Computed values

| formula | method | decimal logarithm of the selectivity in favour of oxide |
|---|---|---|
| MeSiH2(NMe2) at a temperature of 300 °C | B3LYP-D3(BJ) saddle energies with OrbMol vibrations in transition-state theory | 6.60 |
| GeMe3(NMe2), 200 °C | B3LYP-D3(BJ) energies with OrbMol vibrations in transition-state theory | 9.56 |
| N,N,N′,N′,N′′,N′′,1-heptamethylsilanetriamine at 400 °C | B3LYP-D3(BJ) energies with OrbMol vibrations in transition-state theory | 7.67 |